DFT results

With DFT (LDA), we obtain for the (100) surface of Ce2SiGe (Pmn21) (3.9 Å film) a DOS near EF (about ±0.2 eV) of 4.010 states/eV per atom, a spin polarization near the Fermi level of 94.82 % and a maximum site-projected spin moment of 0.888 μB. Calculations on B2 RhMg (110) (slab thickness = 10.9 Å) with PW91 yield a DOS near EF (about ±0.2 eV) of 0.772 states/eV per atom. Calculations on bcc indium metal (110) (slab thickness = 8.1 Å) with optB88-vdW (remark: doubtful) yield a DOS near EF (about ±0.2 eV) of 0.574 states/eV per atom. With DFT-PBEsol, we obtain for FeCo (010) (Cmme, orthorhombic) (slab thickness = 5.9 Å) a DOS near EF (about ±0.2 eV) of 1.044 states/eV per atom, a spin polarization near the Fermi level of -62.23 % and a maximum site-projected spin moment of 2.660 μB. Calculations on a 2D form of SbGaSe₂Te (Cm, monoclinic) (2-layer-thick film) with vdW-DF2 (remark: doubtful) yield a DOS near EF (about ±0.2 eV) of 0.140 states/eV per atom. Calculations on CuO (copper monoxide) (P4₂/mmc, tetragonal) with WC yield a DOS near EF (about ±0.2 eV) of 0.561 states/eV per atom and an average Fermi velocity of 2.955 10⁵ m/s. With DFT (LDA), we obtain for a 2D form of HfNbSe₂Te₂ (P2/m, monoclinic) (2-layer-thick film) a DOS near EF (about ±0.2 eV) of 0.559 states/eV per atom. With DFT (LDA), we obtain for the (001) surface of TiGeSi (C2/c) (10.8 Å film) a DOS near EF (about ±0.2 eV) of 0.651 states/eV per atom. With DFT-PBE, we obtain for the (10-10) surface of L11 PtCu (R-3m) (4.7 Å film) a DOS near EF (about ±0.2 eV) of 0.910 states/eV per atom. Calculations on GeIn₂Te₄ (R3m, rhombohedral) with DFT (LDA) yield a DOS near EF (about ±0.2 eV) of 0.240 states/eV per atom. Calculations on the (100) surface of Cu3Al4 (C2/m) (8.7 Å film) with DFT-PBE (remark: doubtful) yield a DOS near EF (about ±0.2 eV) of 0.395 states/eV per atom. With DFT-PBEsol, we obtain for Ta₂AsP (Imm2, orthorhombic) a DOS near EF (about ±0.2 eV) of 0.134 states/eV per atom, a polycrystalline shear modulus in the Voigt-Reuss-Hill approximation of 113.1 GPa and a Young's modulus E in the Hill approximation of 286.5 GPa. Calculations on AgCd (112̄0) (P6̄m2, hexagonal) (slab thickness = 10.5 Å) with PBE+D3 (remark: doubtful) yield a DOS near EF (about ±0.2 eV) of 0.340 states/eV per atom. Calculations on a slab cut parallel to the (100) plane of Ga₃Ta (approximately 10 Å thick, with Cd on the outermost Ga sites) with DFT-PBE yield a DOS near EF (about ±0.2 eV) of 0.601 states/eV per atom. With DFT-PBE, we obtain for Mo₅W₂ (110) (C2/m, monoclinic) (slab thickness = 4.3 Å) a DOS near EF (about ±0.2 eV) of 1.163 states/eV per atom. Calculations on NiFe₃ (Cmmm, orthorhombic) with DFT-PBEsol (remark: doubtful) yield a DOS near EF (about ±0.2 eV) of 1.032 states/eV per atom and a spin polarization near the Fermi level of -18.27 %. Calculations on the (110) surface of L10 FeNi (P4/mmm) (3.5 Å film) with DFT-PBEsol yield a DOS near EF (about ±0.2 eV) of 0.987 states/eV per atom, a spin polarization near the Fermi level of -63.44 % and a maximum site-projected spin moment of 2.825 μB. With PBE+SOC, we obtain for a 2D form of TiTe₂ (titanium(IV) telluride) (R3m, rhombohedral) (4-layer-thick film) (remark: doubtful) a DOS near EF (about ±0.2 eV) of 0.555 states/eV per atom. With DFT-PBE, we obtain for Au₃Sc (0001) (P6₃/mmc, hexagonal) (slab thickness = 9.6 Å) (remark: doubtful) a DOS near EF (about ±0.2 eV) of 0.677 states/eV per atom. Calculations on a (001) film of AgCuSn (about 13 Å thick) with DFT-PBEsol (remark: doubtful) yield a DOS near EF (about ±0.2 eV) of 0.348 states/eV per atom. With DFT-PBE, we obtain for Ni₂Pt (001) (Immm, orthorhombic) (slab thickness = 15.5 Å) a DOS near EF (about ±0.2 eV) of 1.570 states/eV per atom, a spin polarization near the Fermi level of -66.28 % and a maximum site-projected spin moment of 0.806 μB. Calculations on PtZrSi₂ (100) (Pmn2₁, orthorhombic) (slab thickness = 6.1 Å) with BLYP yield a DOS near EF (about ±0.2 eV) of 0.512 states/eV per atom. Calculations on TiSnS2Se2 (Cm) with rev-vdW-DF2 yield a DOS near EF (about ±0.2 eV) of 0.240 states/eV per atom. With DFT (r2SCAN), we obtain for Sn₂CuAu (P6̄m2, hexagonal) a DOS near EF (about ±0.2 eV) of 0.328 states/eV per atom. With DFT (r2SCAN), we obtain for TiWO₄ (100) (I4̄m2, tetragonal) (slab thickness = 7.8 Å) (remark: doubtful) a DOS near EF (about ±0.2 eV) of 0.123 states/eV per atom. Calculations on MoWSi₄ (110) (C2/m, monoclinic) (slab thickness = 6.0 Å) with DFT-PBE yield a DOS near EF (about ±0.2 eV) of 0.633 states/eV per atom. Calculations on MoW₂Si₆ (001) (Fmmm, orthorhombic) (slab thickness = 13.6 Å) with DFT-PBE yield a DOS near EF (about ±0.2 eV) of 0.413 states/eV per atom. Calculations on AlZnIr₄B₄ (C2/m, monoclinic) with DFT (r2SCAN) yield a DOS near EF (about ±0.2 eV) of 0.203 states/eV per atom. Calculations on a slab cut parallel to the (100) plane of NiSi (nickel monosilicide) (approximately 8 Å thick, with Al on the outermost Si sites) with DFT-PBEsol yield a DOS near EF (about ±0.2 eV) of 0.540 states/eV per atom. With PW91, we obtain for Cu₅Ni (010) (C2/m, monoclinic) (slab thickness = 15.1 Å) (remark: doubtful) a DOS near EF (about ±0.2 eV) of 0.446 states/eV per atom. With DFT-PBEsol, we obtain for Y₂CH₂ (P3̄m1, trigonal) (remark: doubtful) a DOS near EF (about ±0.2 eV) of 0.102 states/eV per atom. With DFT-PBE, we obtain for NbTaVC₃ (010) (Imm2, orthorhombic) (slab thickness = 4.4 Å) a DOS near EF (about ±0.2 eV) of 0.451 states/eV per atom.